DFT results

Compound; Symmetry; System; Method; Computed band gap [eV]
Hf1 Pt2 S3 Se3; Cm; two-dimensional structure, 3-layer; rVV10; 0.30
SrAg2GaSi; I4mm; (100) surface, 4.4 Å film; HISS; 0.00
HfTiAsP; P-3m1; (11-20) surface, 9.0 Å film; BEEF-vdW; 0.00
Nb4 Ta1; I4/m; (0 0 1) surface, 9.8 Å thick; HSE12s; 0.00